First-principles data

r2SCAN+rVV10 predicts that the reaction Ir(MeCp)(chd) → Ir(MeCp)* + chd* (Ir(MeCp)(chd) = (1,3-cyclohexadiene)(methylcyclopentadienyl)iridium) on clean (0001) surface of ruthenium (surface cell area 1.01 nm²) (remark: not checked against measurements) has a ΔE_rxn (separated reactants → adsorbed products, surface annealed) of -4.33 eV.
HSE06-D3(BJ)//r2SCAN+rVV10 gives the reaction Ge-H* + PH2(tBu) → Ge-PH(tBu)* + H2 (PH2(tBu) = (tert-butyl)phosphine) on 2×1-reconstructed Ge(100) with both atoms of each dimer terminated by one H apiece (surface cell area 1.28 nm²) (remark: not checked against measurements) a reaction energy from the separated reactants to the adsorbed products of -0.66 eV, a ΔE_rxn (separated reactants → separated products) of -0.59 eV and a desorption energy E_des of the gas-phase product of 0.07 eV.
ωB97M-V//r2SCAN+rVV10 gives the reaction CoCp(CO)2 → Co(CO)2* + C5H5* (CoCp(CO)2 = dicarbonyl(cyclopentadienyl)cobalt) on OH-terminated amorphous HfO2 (6.7 OH nm⁻²) (surface cell area 1.19 nm²) (remark: not checked against measurements; one patch of a glass that a learned potential made) a reaction energy from the separated reactants to the adsorbed products of 0.42 eV.
ωB97M-V//r2SCAN+rVV10 gives the reaction HfCl4 → HfCl3* + Cl* at a full inhibitor layer of (dimethylamino)trimethylsilane (bound by SiMe3(NMe2) + H* → SiC3H9* + C2H7N; 2.8 per nm²) on wurtzite ZnO(0001) surface hydroxylated with 5.6 OH/nm² at bridging sites (surface cell area 1.44 nm²) (remark: not checked against measurements; a product has no bond to the surface, and might desorb; a surface atom is drawn up, over an unknown barrier; the polar slab has an unscreened field) a reaction energy from the separated reactants to the adsorbed products of -0.76 eV.
rev-vdW-DF2//r2SCAN+rVV10 gives the reaction Mo(cht)(CO)3 → C10H7MoO3* + H* (by C-H scission, on the surface's metal atoms; Mo(cht)(CO)3 = tricarbonyl(cycloheptatriene)molybdenum) on clean distorted cubic-phase TaN(100) (surface cell area 1.54 nm²) (remark: not checked against measurements; its electronic state is in doubt; the ideal slab's distortion is peculiar to this cell) a reaction energy from the separated reactants to the adsorbed products of -3.22 eV.
HSE06-D3(BJ)//r2SCAN+rVV10 gives the reaction MoF6 → MoF5* + F* on GaN(0001) with θ(OH) = 0.75 and θ(H2O) = 0.25 per top-layer Ga atom (surface cell area 1.05 nm²) (remark: not checked against measurements; other bonds change too; the polar slab has an unscreened field; the slab has a lower form) a ΔE_rxn (separated reactants → adsorbed products, surface annealed) of -1.96 eV.
optB88-vdW//r2SCAN+rVV10 predicts that the reaction C3H9OSi* + H2O → C3H10OSi + OH* at a full inhibitor layer of (dimethylamino)trimethylsilane (bound by SiMe3(NMe2) + H* → SiC3H9* + C2H7N; 2.8 per nm²) on OH-terminated wz-CoO(0001), 5.7 bridge-bonded OH per nm², a model for cobalt's native oxide (surface cell area 1.40 nm²) (remark: r2SCAN+rVV10 missed its lab check on layers' densities and losses; this method nearly closes the oxide's gap) has a reaction energy from the separated reactants to the adsorbed products of -0.17 eV, a ΔE_rxn (separated reactants → separated products) of 0.92 eV, an overall reaction energy, separated reactants to separated products (annealed surface) of 0.80 eV and a desorption energy E_des of the gas-phase product of 1.08 eV.
optB88-vdW//r2SCAN+rVV10 gives the reaction MoO2Br* + H2 → (MoO2Br·H2)* (with its H-H bond parted) on native W oxide modelled as amorphous WO3 at an OH density of 4.1 nm⁻², after the reaction O-H* + MoO2Br2 → O-MoO2Br* + HBr (surface cell area 1.46 nm²) (remark: not checked against measurements; one patch of a glass that a learned potential made; the path was followed in a higher electronic state) a reaction energy from the separated reactants to the adsorbed products of 0.05 eV.
optB88-vdW//r2SCAN+rVV10 predicts that the reaction O-H* + Mo(MeCp)(CO)2(NO) → O-Mo(CO)2(NO)* + MeCpH (Mo(MeCp)(CO)2(NO) = dicarbonyl(methylcyclopentadienyl)(nitrosyl)molybdenum) at a full inhibitor layer of (dimethylamino)trimethylsilane (bound by SiMe3(NMe2) + H* → SiC3H9* + C2H7N; 2.8 per nm²) on amorphous SiO2 with 4.1 OH per nm² (1.45 nm² cell) (remark: not checked against measurements; one patch of a glass that a learned potential made; the slab has a lower form) has a reaction energy from the separated reactants to the adsorbed products of 1.03 eV and a ΔE_rxn (separated reactants → separated products) of 0.97 eV.
rev-vdW-DF2//r2SCAN+rVV10 predicts that the reaction [C3H4F3S]* + MoCl5 → Cl* + [C3H4F3S]MoCl4 at a full inhibitor layer of CF3C2H4SH (bound by CF3C2H4SH → C3H4SF3* + ½ H2; 5.6 per nm²), less one molecule per cell, on bare TiN(100) (1.78 nm² cell) (remark: not checked against measurements; in the adsorbed product the ligand only bridges to the surface; other bonds change too) has a reaction energy from the separated reactants to the adsorbed products of -0.97 eV.
HSE06-D3(BJ)//r2SCAN+rVV10 predicts that the reaction F* + HfCl4 → Cl* + HfFCl3 at a full inhibitor layer of aniline (bound by aniline → aniline*; 0.9 per nm²) on a-Al2O3 (F coverage: 7.2 nm⁻²) (surface cell area 1.11 nm²) (remark: not checked against measurements; in the adsorbed product the ligand only bridges to the surface; one patch of a glass that a learned potential made; the slab has a lower form) has a reaction energy from the separated reactants to the adsorbed products of -1.45 eV.
r2SCAN+rVV10 gives the reaction Si(OH)(OtBu)3 → Si(OtBu)3* + OH* (Si(OH)(OtBu)3 = tris(tert-butoxy)(hydroxy)silane) at a full inhibitor layer of (dimethylamino)trimethylsilane (bound by SiMe3(NMe2) → SiC5H14N* + ½ H2; 2.0 per nm²), less one molecule per cell, on bare Mo(110) (1.54 nm² cell) (remark: not checked against measurements) a reaction energy from the separated reactants to the adsorbed products of -1.32 eV.
rev-vdW-DF2//r2SCAN+rVV10 predicts that the reaction Si3H8 → SiH2(SiH3)* + SiH3* on clean Si0.5Ge0.5(100)-p(2×2) with buckled dimers (surface cell area 1.22 nm²) (remark: not checked against measurements; one random arrangement of the alloy) has a reaction energy from the separated reactants to the adsorbed products of -2.10 eV.
rev-vdW-DF2//r2SCAN+rVV10 gives the reaction BuSH → SH* + C4H9* (BuSH = butanethiol) on pristine (110) surface of NiAl (surface cell area 0.92 nm²) (remark: not checked against measurements) a ΔE_rxn (separated reactants → adsorbed products, surface annealed) of -0.98 eV.
rev-vdW-DF2//r2SCAN+rVV10 gives the reaction [C4H7O]* + MoCl5 → Cl* + [C4H7O]MoCl4* at a full inhibitor layer of butanal (bound by butanal → C4H7O* + ½ H2; 6.1 per nm²), less one molecule per cell, on clean (0001) surface of cobalt (surface cell area 1.47 nm²) (remark: not checked against measurements; the reference layer relaxed to a lower form) a reaction energy from the separated reactants to the adsorbed products of -0.98 eV.
ωB97M-V//r2SCAN+rVV10 gives the reaction O-H* + HfCp(NMe2)3 → O-Hf(NMe2)3* + CpH (HfCp(NMe2)3 = (cyclopentadienyl)tris(dimethylamido)hafnium) on La2O3(0001) (hexagonal, hydroxylated, 10.0 OH/nm²) (surface cell area 1.20 nm²) (remark: not checked against measurements; other bonds change too; the slab has a lower form; the surface has many forms, and lower ones may exist) a reaction energy from the separated reactants to the adsorbed products of -1.19 eV, a ΔE_rxn (separated reactants → separated products) of -0.77 eV and a desorption energy E_des of the gas-phase product of 0.42 eV.
r2SCAN+rVV10 predicts that the reaction Ru(cymene)* + H2 → RuH(cymene)* + H* (with that H on an atom that held the fragment) on amorphous MoO3 with 4.1 OH per nm² (a model of molybdenum's native oxide), carrying the product of Ru(cymene)(chd) → Ru(cymene)* + chd (surface cell area 1.46 nm²) (remark: not checked against measurements; one patch of a glass that a learned potential made; the precursor's own reaction is doubtful) has a reaction energy from the separated reactants to the adsorbed products of -0.22 eV.
rev-vdW-DF2//r2SCAN+rVV10 gives the reaction RuCp2 → Ru(C5H5)* + C5H5* (opening one of the surface's Si-N bonds; RuCp2 = bis(cyclopentadienyl)ruthenium) on amorphous Si3N4 with 4.3 × 10¹⁴ F/cm² and 4.3 × 10¹⁴ NH/cm² (surface cell area 1.16 nm²) (remark: not checked against measurements; its edge-sharing tetrahedra may be unusually reactive; one patch of a glass that a learned potential made; the slab has a lower form) a reaction energy from the separated reactants to the adsorbed products of 1.98 eV.
optB88-vdW//r2SCAN+rVV10 predicts that the reaction MoOCl4 → MoOCl3* + Cl* (opening one of the surface's Si-Si bonds) on H/Si(110) (1 H on each first-layer Si) (surface cell area 1.25 nm²) (remark: not checked against measurements; a structure isn't fully relaxed; the path runs on past a lower product) has a reaction energy from the separated reactants to the adsorbed products of 0.32 eV.
r2SCAN+rVV10 predicts that the reaction Mo(MeCp)(CO)2(NO) → O* + C8H7MoNO2* (Mo(MeCp)(CO)2(NO) = dicarbonyl(methylcyclopentadienyl)(nitrosyl)molybdenum) at a full inhibitor layer of aniline (bound by aniline → C6H6N* + ½ H2; 2.7 per nm²), less one molecule per cell, on clean (110) surface of tungsten (surface cell area 1.48 nm²) (remark: not checked against measurements) has a reaction energy from the separated reactants to the adsorbed products of -7.63 eV.
r2SCAN+rVV10 predicts that the reaction Ru(C5H5)Et(CO)* + H2 → RuHEt(CO)* + CpH on AlN(0001), with NH2 on three in four of the top Al atoms and NH3 on the rest, carrying the product of RuCpEt(CO)2 → Ru(C5H5)Et(CO)* + CO (surface cell area 1.00 nm²) (remark: not checked against measurements; other bonds change too; the polar slab has an unscreened field; the precursor's own reaction is doubtful) has a reaction energy from the separated reactants to the adsorbed products of 0.33 eV and a desorption energy E_des of the gas-phase product of 0.88 eV.
rev-vdW-DF2//r2SCAN+rVV10 predicts that the reaction [C4H7O2]* + Ru(tmm)(CO)3 → [C4H7O2]Ru(tmm)(CO)2* + CO (Ru(tmm)(CO)3 = tricarbonyl(trimethylenemethane)ruthenium) at a full inhibitor layer of butanoic acid (bound by nPrCOOH → C4H7O2* + ½ H2; 6.1 per nm²), less one molecule per cell, on bare Cu(111) (1.48 nm² cell) (remark: not checked against measurements) has a reaction energy from the separated reactants to the adsorbed products of 1.51 eV.